| Compound | System | Theory | Remark | Result |
|---|---|---|---|---|
| clean, distorted cubic TaN(100) surface | surface N atom (bonded to H and Ta; 1.7 Å above the adsorbate-free surface's top heavy atom) beside reacted H2O (split into OH (on Ta) and H (on N)), adsorbed at a surface density of 0.65 × 10¹⁴ per cm² | RPBE ΔSCF on r2SCAN+rVV10 geometries | its lab check passed, but had no case like this; the thin slab distorts; the surface is metastable, as it has a lower form; the slab is probably too thin, so it may be 0.4 eV off; other products may be lower | N 1s binding energy (referenced to the Fermi level, calibrated to one measured line) 396.88 eV; EB(N 1s) − EB(substrate N 1s) -1.57 eV |
| thermal ALD of Mo on Mo(110) from Mo((CH3)3CN)2Cl2, then NH3, then H2 | doses: 10 Pa for 2 s then 100 Pa for 10 s then 100 Pa for 10 s, with 5 s purges | a mean-field microkinetic model on RPBE//rev-vdW-DF2 (worse than guessing on published processes) | this model missed its lab check; the model has no sink for the precursor's carbon, so any that stays limits growth; no growth of Mo, with solid Mo2C favoured; that may be false, as this functional puts deposition too far uphill | net number of Mo atoms deposited per unit area per cycle at 100 °C 0.00 atoms/nm²; net number of Mo atoms deposited per unit area per cycle at 200 °C 0.00 atoms/nm²; net number of Mo atoms deposited per unit area per cycle at 300 °C 0.00 atoms/nm²; net number of Mo atoms deposited per unit area per cycle at 400 °C 0.012 atoms/nm² |
| hydroxylated α-Al2O3(0001), with 15.3 bridging OH per nm² | band of the bend of OH bonded to two Al (the 3rd highest in wavenumber of 3 such; 2 modes per cell) at the reacting site before the step O-H* + MoF6 → O-MoF5* + HF, 1.4 nm² cell | rev-vdW-DF2 | such values missed their lab check in r2SCAN+rVV10; less sure, as it couples to atoms that were held | intensity-weighted centroid of the harmonic frequencies 749 1/cm |
| fluorinated m-ZrO₂(1̄11) with 18.0 F/nm² | reaction ZrCl2* + F* + SiCl4(g) → ZrCl3* + SiFCl3(g) at a top Zr atom (originally bonded to already come out onto the surface, 6.4 Å from its site, and has 6 F), reconstructed surface, 1.33 nm² cell | RPBE//r2SCAN+rVV10 | not checked against measurements; the surface has many rebuilt forms, and lower ones may exist; the surface is metastable, as it has a lower form | reaction energy of the ligand's uptake -0.09 eV |